Calculated properties

- Cu1 Ni1 Rh1 in I4mm: DFT (LDA) (remark: doubtful) formation energy from the elements 0.09 eV atom⁻¹
- O5 Pb1 W1 in Amm2: DFT-PBEsol volume 15.0 Å³/atom